DFT results

Q: What does r2SCAN+rVV10 give for the reaction SiCl2(g) + H* → SiHCl2* (insertion in a surface bond) at a surface Si atom that is rebonded to a step on H-terminated Si(001)-(2×1) stepped surface whose SB step edges are rebonded (surface supercell of 4.73 nm²)?
A: The R(Si-Si) in the transition-state geometry, new bond is 2.34 Å, the d(Si–H) at the TS (bond formed) is 1.67 Å, the TS bond length of the Si–H bond that is cleaved is 1.79 Å and the νi(TS), lower bound is 275 cm^-1.